Simulation summary

According to r2SCAN, Ag2CdGeS4 in Pmn21 has an electronic part of the relative permittivity (εel) of 6.30, an ε_ion of 2.96, a refraction index of 2.51, a Δn of 0.090, a below-gap reflectance of 0.185 and an optical polarizability of 28.0 Å³ per formula unit. At the HSE06+SOC level, electrons in CsLi(NH2)2 in P6222 shows a thermoelectric power at 900 K and a carrier density of 1e+18 cm⁻³ of -538 μV/K, a thermoelectric power at 900 K and a carrier density of 1e+19 cm⁻³ of -341 μV/K and a thermoelectric power at 900 K and a carrier density of 1e+20 cm⁻³ of -159 μV/K. According to HSE06+SOC, hole carriers in CuPt-ordered InGaP2 has a thermoelectric power at 600 K and a carrier density of 1e+18 cm⁻³ of 580 μV/K, a thermoelectric power at 600 K and a carrier density of 1e+19 cm⁻³ of 384 μV/K, a thermoelectric power at 600 K and a carrier density of 1e+20 cm⁻³ of 204 μV/K and a thermoelectric power at 600 K and a carrier density of 1e+21 cm⁻³ of 80 μV/K. According to r2SCAN+U, Cs3Fe2F9 in P6_3/mmc has a u_rms of Cs along c at 298 K of 0.157 angstrom, an rms thermal displacement of Cs atoms normal to the c axis at 298 K of 0.137 angstrom, a u_rms of Fe along c at 298 K of 0.120 angstrom, an rms thermal displacement of Fe atoms normal to the c axis at 298 K of 0.118 angstrom, a u_rms of F along c at 298 K of 0.145 angstrom and an rms thermal displacement of F atoms normal to the c axis at 298 K of 0.149 angstrom. According to r2SCAN+SOC, holes in CuInP2Se6 in P-31c (remark: The undoped crystal's own electrons and holes change the coefficient by 10 μV/K or more up to 10¹⁹ per cm³ at 600 K and up to 10²⁰ at 900 K, and the second set's often at heavier doping and lower temperature too. Those values, of which some even have their sign reversed, hang on the gap, and on giving electrons and holes the same relaxation time. r2SCAN usually makes a gap too narrow. HSE06 gives these bands a gap of 1.22 eV) has a thermoelectric power at 600 K and a carrier density of 1e+18 cm⁻³ of -270 μV/K, a thermoelectric power at 600 K and a carrier density of 1e+19 cm⁻³ of 503 μV/K, a thermoelectric power at 600 K and a carrier density of 1e+20 cm⁻³ of 379 μV/K and a thermoelectric power at 600 K and a carrier density of 1e+21 cm⁻³ of 185 μV/K. At the HSE06+SOC level, CsCuZrSe3 in Cmcm shows an undoped thermopower S at 600 K with relaxation time inversely proportional to the DOS of 646 μV/K and an undoped thermopower S at 900 K with relaxation time inversely proportional to the DOS of 402 μV/K. At the r2SCAN level, ZnTaO3 in P-1 shows a cohesive energy per atom with spin-orbit coupling (SOC) of 5.89 eV atom⁻¹. According to r2SCAN, Ag2MgSnS4 in P-42m (evaluated at temperature T = 300 K) has a wavenumber below which modes carry 50% of the heat in a polycrystal with 100 nm grains of 60 1/cm and a wavenumber below which modes carry 90% of the heat in a polycrystal with 100 nm grains of 165 1/cm.